derived from the RPA on formation and cohesion (on r2SCAN's orbitals) run on Hf3S4 [Cmmm] finished: mass-specific heat of formation −ΔHf/m from the RPA = 1.596 kJ/g
HSE06 run on wurtzite AlN [P63mc] finished: theoretical Eg = 5.6 eV; vs experiment: band gap = 6.02 eV
r²SCAN run on BaPtSi3 [I4mm] finished: B0 = 96 GPa
r2SCAN+rVV10 run on HgAg2GeSe3S [P1] finished: theoretical density = 6.39 g/cm^3, energy above the convex hull of competing phases = 12 meV per atom, cohesive energy per atom = 3.04 eV atom⁻¹
r2SCAN+rVV10 run on Li2B2S5 [Cmcm], (111) facet finished: E_vac − E_VBM = 5.8 eV
r²SCAN run on TaMnCa2O6 [P2_1/m] finished: E_f = -3.0 eV atom⁻¹
HSE06 run on Hf2MoO6 [P-1] finished: E_f = -3.0 eV atom⁻¹
r2SCANh run on Sr2MnSnO6 [Fm-3m] finished: theoretical Eg = 2.0 eV
r2SCAN+rVV10 run on nickeline (NiAs) [P63/mmc] finished: magnetic moment per atom = 0.0 Bohr magnetons per atom
r²SCAN run on ScTaC2 [I41/amd] finished: B0 = 250 GPa
r²SCAN run on LiKS [P4/nmm] finished: decomposition energy for release of solid S = 4.03 eV per S atom, first-step mass loss due to S release = 20.5 %
HSE06 run on Ba2NF [R-3m] finished: theoretical Eg = 1.9 eV
r²SCAN run on PbAs2O6 [P-31m], (0001) surface finished: E_vac − E_VBM = 5.6 eV
r²SCAN run on Rb5Cs2O2Br3 [I4/mmm] finished: E_f = -1.6 eV atom⁻¹
PBEsol+DMFT at 600 K with a fixed double counting run on ReTi2B2 [P4/mbm] finished: magnetic-ion contribution to the states at the poorer edge of the DMFT gap (0 if there is no gap or a wide band sets it) = 0.00 %
r²SCAN run on Al2FeMn [P4/mmm], non-spin-polarized finished: theoretical density = 5.81 g/cm^3, cohesive energy per atom = 3.71 eV atom⁻¹, D(EF) = 1.408 per eV per atom
r²SCAN run on ZnIrZr [Cmcm], (010) facet finished: specific surface energy = 1.8 J/m²
the RPA on the spins' coupling (on r2SCAN+U's orbitals) run on MnZrO3 [R3c] finished: RPA energy difference ΔE = E(AFM) − E(FM) = -24 meV per magnetic atom, single-anion-mediated magnetic coupling from the RPA = -4.0 meV
r²SCAN run on Sr3SbBr3 [Pm-3m] finished: B0 = 28 GPa
r2SCAN+U run on TiVO4 [P-1] finished: highest magnetic moment on any atom = 0.76 μ_B, magnetization = 0.19 T, energy by which FM order is favored over the best competing order = 1.1 meV per magnetic atom
r²SCAN run on Pt3MgO6 [Cmmm] finished: B0 = 212 GPa
HSE06 run on CsLi2O3H3 [P2_1/m] finished: theoretical min. direct gap = 6.15 eV
r²SCAN run on CoFe8 [I4/mmm], (210) facet finished: work function = 4.2 eV
r²SCAN run on PtFe4 [I4/m], (001) facet finished: specific surface energy = 2.4 J/m²